DFT results

NaAlPb2O6 in R3, no. 146 by MACE-MPA-0 (machine-learned potential) → volume 12.8 Å³/atom
MgZrNi4 in F-43m, no. 216 by MACE-MPA-0 (machine-learned potential) → volume 13.5 Å³/atom
BaPtZnAl2 in I4mm by HSEsol+SOC → volume 21.4 Å³/atom
BeCu2Cl4 in I-42m, no. 121 by r²SCAN → volume 20.1 Å³/atom